Simulation summary

optB88-vdW//r2SCAN+rVV10 run on pristine TiN(100), reaction SiMe2(C2H4CF3)(NMe2) → C7H15F3NSi* + H* (by C-H scission, on the surface's metal atoms; SiMe2(C2H4CF3)(NMe2) = (dimethylamino)dimethyl(3,3,3-trifluoropropyl)silane), cell footprint 1.16 nm² (remark: r2SCAN+rVV10 missed its lab check on barriers) finished: E_a from the adsorbed state = 1.54 eV, apparent activation energy relative to the separated reactants = 0.16 eV
rev-vdW-DF2//r2SCAN+rVV10 run on Ru (0001), bare, reaction Cu(hfac)2 → C10HCuF12O4* + H* (by C-H scission; Cu(hfac)2 = bis(hexafluoroacetylacetonato)copper), cell footprint 1.57 nm² (remark: r2SCAN+rVV10 missed its lab check on barriers; crowded by its periodic images; the adsorbed molecule has a nearly broken bond) finished: E_a from the adsorbed state = 1.42 eV
r2SCAN+rVV10 run on amorphous Si3N4 with 4.3 NH2 and 4.3 NH per nm², carrying the product of N-H* + Ru(dmpd)2 → N-Ru(dmpd)* + Hdmpd, reaction Ru(dmpd)* + H2 → RuH(dmpd)* + H* (with that H on an atom that held the fragment), cell footprint 1.16 nm² (remark: not checked against measurements; its edge-sharing tetrahedra may be unusually reactive; one patch of a glass that a learned potential made; the precursor's own reaction is doubtful; the slab has a lower form) finished: E_a from the adsorbed state = 0.53 eV, apparent activation energy relative to the separated reactants = 0.35 eV, reaction energy to the adsorbed products, relative to the separated reactants = -0.34 eV
HSE06-D3(BJ)//r2SCAN+rVV10 run on amorphous TiO2 (4.1 OH nm⁻²) after the ligand exchange O-H* + RuCp2 → O-Ru(C5H5)* + CpH, reaction Ru(C5H5)* + H2 → RuH* + CpH, cell footprint 1.46 nm² (remark: not checked against measurements; a higher saddle may lie on the way; includes a rearrangement of the surface; one patch of a glass that a learned potential made; the adsorbed and transition states count from slightly different forms of the surface; the reference surface relaxed to a lower form) finished: E_a from the adsorbed state = 1.42 eV
rev-vdW-DF2//r2SCAN+rVV10 run on wurtzite CoO(0001) with 5.7 bridging OH per nm² (a model of cobalt's native oxide), carrying the product of Ru(EtCp)2 → C14H17Ru* + H* (by C-H scission, and then H2O leaves to the gas, taking the surface's OH with it), reaction Ru(EtCp)(C7H8)* + H2 → RuH(C7H8)* + EtCpH, cell footprint 1.40 nm² (remark: not checked against measurements; a higher saddle may lie on the way; a lower path may exist; a spin crossing wasn't calculated; the precursor's own reaction is doubtful; this method nearly closes the oxide's gap) finished: E_a from the adsorbed state = 1.37 eV, apparent activation energy relative to the separated reactants = 1.27 eV
optB88-vdW//r2SCAN+rVV10 run on Mo (110), bare, reaction C3H4F3S* → C3H4F3* + S* at a full inhibitor layer of CF3C2H4SH (bound by CF3C2H4SH → C3H4SF3* + ½ H2; 5.9 per nm²), cell footprint 1.54 nm² (remark: r2SCAN+rVV10 missed its lab check on layers' densities and losses; the top and products are at different molecules of the layer) finished: kinetic barrier = 0.58 eV
optB88-vdW//r2SCAN+rVV10 run on Cu (111), bare, reaction Cu(hfac)2 → Cu(hfac)* + hfac* (Cu(hfac)2 = bis(hexafluoroacetylacetonato)copper) at a full inhibitor layer of aniline (bound by aniline → C6H6N* + ½ H2; 5.4 per nm²), cell footprint 1.48 nm² (remark: not checked against measurements; a lower path may exist; an inhibitor lifts off the surface, over an unknown barrier; crowded by its periodic images; from a constrained structure, not a true saddle; includes a rearrangement of the surface; the inhibitors move aside, over an unknown barrier) finished: E_a from the adsorbed state = 7.00 eV
r2SCAN+rVV10 run on clean c-TaN(100), distorted, reaction Ru(EtCp)(dmpd) → Ru(EtCp)* + dmpd* (Ru(EtCp)(dmpd) = (2,4-dimethylpentadienyl)(ethylcyclopentadienyl)ruthenium), cell footprint 1.54 nm² (remark: this method missed its lab check on barriers; a higher saddle may lie on the way; a structure isn't fully relaxed; an unconfirmed saddle; crowded by its periodic images; its electronic state is in doubt; the adsorbed molecule has a nearly broken bond; the ideal slab's distortion is peculiar to this cell) finished: E_a from the adsorbed state = 1.85 eV
rev-vdW-DF2//r2SCAN+rVV10 run on amorphous Al2O3 with 7.2 OH per nm², carrying the product of O-H* + RuCp2 → O-Ru(C5H5)* + CpH, reaction Ru(C5H5)* + H2 → RuH* + CpH, 1.11 nm² cell (remark: not checked against measurements; a bond of the adsorbed molecule is much longer than in the gas; a lower path may exist; one patch of a glass that a learned potential made; the slab has a lower form) finished: E_a from the adsorbed state = 1.24 eV
ωB97M-V//r2SCAN+rVV10 run on a-HfO2 (6.7 OH/nm²), reaction O-H* + Hf(NEtMe)4 → O-Hf(NEtMe)3* + HNEtMe (Hf(NEtMe)4 = tetrakis(ethylmethylamido)hafnium) at a full inhibitor layer of ethanol (bound by EtOH + OH* → C2H5O* + H2O; 5.9 per nm²), less one molecule per cell,, cell footprint 1.19 nm² (remark: not checked against measurements; crowded by its periodic images; one patch of a glass that a learned potential made) finished: E_a from the adsorbed state = 2.23 eV
rev-vdW-DF2//r2SCAN+rVV10 run on Si(100)-(2×1), with one H on each dimer atom, carrying the product of Si-H* + Ru(cymene)(chd) → Si-Ru(cymene)(chd·H)*, reaction Ru(cymene)(chd·H)* + H2 → Ru(chd·H)(H2)* + cymene (with further changes of bonds), cell footprint 1.18 nm² (remark: not checked against measurements; a lower path may exist; the precursor's own reaction is doubtful) finished: E_a from the adsorbed state = 1.18 eV, apparent activation energy relative to the separated reactants = 1.10 eV
rev-vdW-DF2//r2SCAN+rVV10 run on OH-terminated disordered RuO2 layer on Ru(0001) at 3.8 OH/nm², modelling native ruthenium oxide, reaction C4H9S* + H2O → BuSH + OH* at a full inhibitor layer of butanethiol (bound by BuSH + OH* → C4H9S* + H2O; 3.8 per nm²), cell footprint 1.57 nm² (remark: r2SCAN+rVV10 missed its lab check on layers' densities and losses; a higher saddle may lie on the way; a structure isn't fully relaxed; its electronic state is in doubt; one patch of a glass that a learned potential made) finished: E_a from the adsorbed state = 1.92 eV, apparent activation energy relative to the separated reactants = 1.18 eV
ωB97M-V//r2SCAN+rVV10 run on methylated amorphous SiO2 (a model of SiOCH), with 2.8 Si-CH3 and 1.4 OH per nm², carrying the product of O-H* + Mo(PhEt)2 → O-Mo(PhEt)(PhEt·H)*, reaction Mo(PhEt)(PhEt·H)* + H2 → MoH(PhEt)* + PhEt·H2, cell footprint 1.45 nm² (remark: not checked against measurements; a lower path may exist; one patch of a glass that a learned potential made; the precursor's own reaction is doubtful; the slab may have a lower form) finished: E_a from the adsorbed state = 1.22 eV, apparent activation energy relative to the separated reactants = 1.13 eV
HSE06-D3(BJ)//r2SCAN+rVV10 run on amorphous MoO3 with 4.1 × 10¹⁴ OH/cm² (model of Mo native oxide), reaction O-H* + Mo(PhEt)2 → O-Mo(PhEt)(PhEt·H)* (Mo(PhEt)2 = bis(ethylbenzene)molybdenum), cell footprint 1.46 nm² (remark: r2SCAN+rVV10 missed its lab check on barriers; a higher saddle may lie on the way; a lower path may exist; one patch of a glass that a learned potential made; other bonds change too) finished: E_a from the adsorbed state = 1.59 eV, apparent activation energy relative to the separated reactants = -0.94 eV
optB88-vdW//r2SCAN+rVV10 run on Si0.5Ge0.5(100) with OH on the Si end and H on the Ge end of each dimer, placed on alternate sides of the row, reaction Ge-H* + RuO4 → Ge-(RuO4·H)*, cell footprint 1.22 nm² (remark: r2SCAN+rVV10 missed its lab check on barriers; a lower, reacted state exists; an electron probably moves on adsorption; its electronic state is in doubt; one random arrangement of the alloy) finished: E_a from the adsorbed state = 0.11 eV
rev-vdW-DF2//r2SCAN+rVV10 run on hydroxylated monoclinic ZrO2(-111), with 4.5 bridging OH per nm², carrying the product of Ru(chd)(CO)3 → Ru(chd)(CO)2* + CO, reaction Ru(chd)(CO)2* + H2 → RuH(CO)2(chd·H)*, 1.33 nm² cell (remark: not checked against measurements; other bonds change too; the adsorbed and transition states count from slightly different forms of the surface; the reference surface relaxed to a lower form; the saddle may be that of another motion) finished: E_a from the adsorbed state = 0.83 eV